Calculated properties

[LAK on r2SCAN geometries] amorphous In-Zn-O with In:Zn = 1:2, O atom (bonded to 2 In and 2 Zn; 2.92 Å from the defect) at an O vacancy (charge 0; the missing O was bonded to 3 Zn; nearest metals Zn at 1.5 Å, Zn at 1.7 Å, Zn at 1.7 Å, Zn at 2.9 Å and Zn at 3.2 Å) (remark: such values missed their lab check; a learned potential made the glass): ¹⁷O C_Q = 4.06 MHz
[r2SCAN+rVV10] α-cristobalite SiO₂(101) slab bearing 4.9 single silanols (≡Si-OH) per square nanometer of surface, band of the Si-O stretch of OH bonded to Si (mixed with the bend of OH bonded to Si; motion of the slab's own bonds; the lower in wavenumber of 2 such; one mode per cell) at the reacting site before the step O-Hf(C5H5)2Cl* + H2O → O-Hf(C5H5)2(OH)* + HCl (earlier: HfCp2Cl2 binds at O-H and loses Cl as HCl), 1.6 nm² surface cell (remark: such values missed their lab check in r2SCAN+rVV10): harmonic normal-mode frequency = 889 1/cm
[PBEsol ΔSCF on r2SCAN geometries] HfSiO4 (I41/amd), La on Hf's site next to Ti on Hf's site, charge -1, atom: O with 1 Si at 1.58 Å, 1 Hf at 1.98 Å and 1 Ti at 2.69 Å, 2.7 Å from the defect (remark: such values missed their lab check): O 1s core-level shift relative to the perfect crystal = -0.91 eV
[r2SCAN+rVV10 + spin-orbit coupling] free-standing 2H-MoSe₂ monolayer with La at the Mo site (remark: such values missed their lab check): charge-state transition level (1+/0) referenced to the VBM = -0.28 eV, donor ionization energy (1+/0) = 1.75 eV, ε(+1/0) vs. vacuum = -5.76 eV
[LAK ΔSCF on r2SCAN geometries] TiN(111)/orthorhombic Hf₀.₅Zr₀.₅O₂/TiN(111) stack, Zr atom (bonded to 4 O at 2.20 to 2.29 Å and 1 N at 2.27 Å; bonded to the added N; 2.4 Å into the orthorhombic Hf0.5Zr0.5O2 from the electrode's outer plane that the polarization points towards) at interstitial N (1.4 Å outside the electrode's outer plane that the polarization points towards) in a stack (remark: atoms' shifts narrowly missed their lab check; one small model of the interface; the stack's own moments are left out; the oxide's binding energies are probably too high): ΔBE (Zr 3d, Fermi-referenced solid minus vacuum-referenced ZrF₄ gas) = -11.01 eV
[DD-r2SCAN] monoclinic ZrO2 (P21/c), Ga on Zr's site next to Ta on Zr's site, in its lowest form at each charge (remark: not checked against measurements): Ω_rel at q = 0 = -6.3 Å³, rate of change of formation energy with (001) in-plane biaxial tensile strain at charge 0 = 230 meV/%, strain coefficient of the formation energy for uniaxial stress along [100], tension positive, charge state q = 0 = 43 meV/%
[DFT-r2SCAN] bixbyite In2O3 (Ia-3), Ga on In's site next to Mo on In's site, charge +3, on the In site with 6 O at 2.13 to 2.23 Å (remark: such values missed their lab check): initial-state O 1s BE shift vs. pristine bulk (one atom, 1.1 Å from defect center) = 2.16 eV, initial-state O 1s ΔBE referenced to the defect-free host (1 atom, distance to defect center 2.5 Å, algebraic minimum over 2 nonequivalent sites at that distance) = 1.15 eV, initial-state O 1s core-level binding energy shift relative to the pristine crystal for an atom 2.5 Å from the defect center (higher value of 2 inequivalent site types at that distance) = 2.09 eV, initial-state O 1s ΔBE referenced to the defect-free host (1 atom, distance to defect center 2.6 Å, algebraic minimum over 2 nonequivalent sites at that distance) = 0.96 eV, initial-state O 1s core-level binding energy shift relative to the pristine crystal for an atom 2.6 Å from the defect center (higher value of 2 inequivalent site types at that distance) = 2.14 eV, initial-state O 1s BE shift vs. pristine bulk (one atom, 2.7 Å from defect center) = 0.89 eV
[RPBE//r2SCAN+rVV10] HfF₄(1̄11) slab, ligand transfer F* + HCl → Cl* + HF, which hands Cl to a top Hf atom (originally bonded to 6 F), 1.78 nm² supercell (remark: not checked against measurements): adsorption energy of the unreacted molecule (negative = exothermic) = 0.47 eV, reaction energy from the separated reactants to the separated products = 0.30 eV, reaction energy from the separated reactants to the adsorbed products, before desorption = 0.38 eV, E_des of the gaseous product = -0.08 eV
[DFT-r2SCAN] PtAl2 (Fm-3m), free-standing 0.58 nm diameter [100] nanowire, 9 atoms per repeat, as Al6Pt3: N_broken/N_bulk for bonds no longer than 3.07 Å in the ideal cut = 43 %, share of atoms with fewer nearest neighbours than in the bulk (ideal cut) = 100 %
[r2SCAN+rVV10] α-In₂Se₃-type monolayer of Al₂SSe₂ (Se-Al-S-Al-Se from the bottom), polarization flipped uniformly, lattice held fixed, start state fourfold metal lower and sixfold metal upper, s = path length covering all atoms (remark: not checked against measurements): energy relative to the initial state at s = 1.99 Å = 217.9 meV per 5-atom cell
[PBEsol (partly with r2SCAN force constants) + T-matrix and Boltzmann transport] zinc blende Ge₀.₅Si₀.₅, Ir_Si, ordered model, q = +1, without phonon-carrier scattering (remark: the same calculation in r2SCAN missed its lab check on dopants that give free carriers; from a small supercell, whose images affect the defect strongly; the real, disordered material conducts heat much less well): phononic thermal conductivity at room temperature with 1 × 10¹⁷ defects per cubic centimeter = 107 W/(m·K), phonon thermal conductivity at room temperature and a defect density of 1 × 10¹⁸ cm⁻³ = 96.3 W/(m·K), phonon contribution to the thermal conductivity at room temperature with 1 × 10¹⁹ defects per cm³ = 71.6 W/(m·K), κ_latt(300 K) at a defect concentration of 1×10²⁰ cm⁻³ = 35.7 W/(m·K), κ_ph (T = 300 K, n_def = 1 × 10²¹ cm⁻³) = 12.0 W/(m·K)
[DFT-r2SCAN] amorphous InGaZnO_x (In/Ga/Zn molar ratio 1/3/6), O atom (bonded to 1 In and 2 Zn; 2.87 Å from the defect) at an O vacancy holding one H (charge +1; as H on metal; the missing O was bonded to 4 Zn; nearest metals Zn at 1.8 Å, Zn at 2.1 Å, Zn at 2.7 Å, Zn at 2.8 Å and Ga at 3.5 Å) (remark: such values missed their lab check; a learned potential made the glass): ¹⁷O C_Q = 4.77 MHz, electric field gradient asymmetry parameter = 0.41
[DFT-r2SCAN] Tb-substituted polar orthorhombic Hf₀.₅Zr₀.₅O₂ with Tb on 18.8% of cation sites and 4.69% of the O sites vacant to compensate it, no applied stress, random alloy modelled by one Hf₁₃Zr₁₃Tb₆O₆₁ SQS, single-domain, axis convention: 1 the longest axis, 3 parallel to P on the fluorite-referenced branch (remark: not checked against measurements; the polar phase is strongly distorted; a more distorted form of the stress-free polar phase is lower): piezoelectric charge coefficient (d33) = -0.7 pm/V, piezoelectric charge coefficient (d31) = 1.6 pm/V, piezoelectric charge coefficient (d32) = -1.5 pm/V, piezoelectric charge coefficient (d15) = 0.9 pm/V, piezoelectric charge coefficient (d24) = 10.4 pm/V, effective thin-film piezoelectric constant d33,f, clamped in plane, along c = -0.87 pm/V
[BEEF-vdW on rescaled rev-vdW-DF2 geometries] interstitial boron impurity just beneath the (110) face of copper, 1.8 × 10¹⁴ B atoms/cm², most stable position in the 2.15–4.3 Å depth range (remark: the same calculation in rev-vdW-DF2 missed its lab check on pure metals): incorporation energy of B with μ_B = E(BH₃) − 3/2 E(H₂) (gas-phase molecules, negative when exothermic) = 0.79 eV, ΔE vs. B(ads) = 0.36 eV
[optB86b-vdW on r2SCAN geometries] Ta5N6 (P63/mcm), interstitial Ni (remark: not checked against measurements): dissolution energy of Ni, referenced to bulk Ni = 2.28 eV
[LAK ΔSCF on r2SCAN geometries] amorphous InGaZnO_x (In/Ga/Zn molar ratio 3/1/1), In atom (with a share of the trapped electrons; neighbours O at 2.21, 2.23, 2.29 and 2.42 Å; nearest metal In at 3.22 Å; 1.77 Å from the defect) at an O vacancy (charge 0; the missing O was bonded to 4 In; nearest metals In at 1.8 Å, In at 2.1 Å, In at 2.4 Å, In at 2.6 Å and In at 3.8 Å) (remark: not checked against measurements; a learned potential made the glass): In 3d core-level binding energy shift relative to the In average in the defect-free film = -0.10 eV
[rev-vdW-DF2] Pt(CH3)Cp adsorbed on Pt(111) (remark: this method missed its lab check; an adsorbate's ring lies on the surface, and has nearly left its metal): ΔE_f (vs. Pt(s), CH₄(g), H₂(g)) = 5.23 eV
[r2SCAN+rVV10] AlN(0001) 2×2 (N adatoms, H-covered), reaction Ga(C2H5)3(g) + H* → Ga(C2H5)2* + C2H6(g) (exchange with a surface group; the molecule's C atom bonds to the surface group's H atom, and the rest of the molecule stays on the surface) at a surface N adatom, 1.00 nm² supercell (remark: the saddle covers only a later part of the step): Bader partial charge of the reacting nitrogen atom at the transition state = -2.04 e, Bader partial charge of the reacting hydrogen atom at the transition state = 0.24 e, Bader partial charge of the reacting gallium atom at the transition state = 1.36 e, Bader partial charge of the reacting carbon atom at the transition state = -0.43 e
[r2SCAN+rVV10] short-circuited Pt(111)/Hf₀.₅Zr₀.₅O₂(111)/Pt(111) capacitor with the film in the ferroelectric Pca2_1 phase, 6 cation planes thick, ordered alloy, fcc Pt strained to fit the film, abrupt single-domain model, polarization counted from cubic fluorite, with 1 O added for each outermost cation at its top interface, polarized away from the top interface (remark: not checked against measurements; an electrode reconstructed): zero-field OOP polarization of the mid-film geometry (ref. cubic fluorite) = 24.7 μC cm⁻², D (mid-film) = 22.6 μC cm⁻², out-of-plane strain ε_zz in the middle of the film (vs. bulk at the same in-plane lattice constants) = 0.1 %
[HSE06 ΔSCF on r2SCAN+rVV10 geometries] amorphous HfO₂ with 6.7 OH groups/nm², N atom (in C7H12HfNO; bonded to 2 C and Hf) of the adsorbed product of the step O-Hf(C5H5)(NMe2)2* + H2O → O-Hf(C5H5)(NMe2)(OH)* + HNMe2 (earlier: HfCp(NMe2)3 binds at O-H and loses NMe2 as HNMe2), surface coverage 0.84 nm⁻² (remark: its lab check passed, but had no case like this; one small patch, and a learned potential made the glass; the product may have lower forms): N 1s binding energy (referenced to the vacuum level of the adsorbate-free surface, calibrated to one measured line) = 402.04 eV
[HSE06-D3(BJ)//r2SCAN+rVV10 with a CCSD(T) cluster correction] β-Si₃N₄(0001) with a mixed termination of 6.0 NH₂ nm⁻² and 6.0 NH nm⁻², etch step (*N)2(*NH)SiF + HF(g) + MeOH(g) → (*N)2SiF2···*NH2 + CH3OH(g) (HF adding across the Si-N back bond (to *NH), with MeOH as the proton's relay), cell area 1.50 nm² (remark: not checked against measurements): total binding energy of the two coadsorbed reactants relative to the free molecules and surface (negative if bound) = -1.41 eV, reaction energy from separated reactants to separated products = 0.27 eV, reaction energy from separated reactants to adsorbed products = -0.34 eV, desorption energy of the gas-phase product = 0.61 eV
[DFT-HSE06] diamond cubic Si (Fd-3m), Au on Si's site next to S on Si's site, charge 0, spin 1/2, about Cs symmetry, nucleus: Si with 4 Si at 2.32 to 2.36 Å, 3.83 Å from the atom with the most spin, mean of 2 alike (remark: the isotropic part lacks core polarization): ²⁹Si HFC A_xx (principal value of smallest magnitude) = -17.0 MHz, intermediate-magnitude principal value of the ²⁹Si hyperfine tensor = -17.2 MHz, largest-magnitude principal value of the ²⁹Si hyperfine tensor = -24.5 MHz
[r2SCAN+rVV10] GaN(0001), with three Cl for every four top Ga atoms, ligand transfer Cl* + HCOOH → HCOO* + HCl, which hands HCOO to a top Ga atom (originally bonded to 3 N and 2 Cl), 1.05 nm² cell (remark: not checked against measurements; other bonds change too; the polar slab has an unscreened field): reaction energy from the separated reactants to the adsorbed products, before desorption = 0.41 eV
[RPBE on rescaled rev-vdW-DF2 geometries] rhodium incorporated at one Si lattice site 0.4 Å beneath the NbSi₂(101̄2) surface (Si-terminated) (remark: the same calculation in rev-vdW-DF2 missed its lab check on pure metals): ΔE_sub (Rh from Rh(s), Si to Si(s)) = 0.61 eV, solute segregation energy (zero at the corresponding site 4.1 Å deep, negative where this site is more stable) = -0.70 eV